Simulation summary

InGaZnO$_4$ in the amorphous phase, Ga atom (with a share of the trapped electrons; neighbours O at 1.84, 1.88 and 1.89 Å; nearest metal In at 2.63 Å; 2.2 Å from the defect) at an O vacancy holding one H (charge -1; as H on metal; the missing O was bonded to 1 In and 3 Ga; nearest metals Ga at 2.0 Å, Ga at 2.2 Å, Ga at 2.5 Å, In at 2.5 Å and In at 2.9 Å) by r²SCAN (remark: such values missed their lab check; a learned potential made the glass; metals trap two of the electrons, and in HSE06 such forms are almost never as stable as charge +1) → ⁷¹Ga C_Q -14.1 MHz, η (EFG) 0.36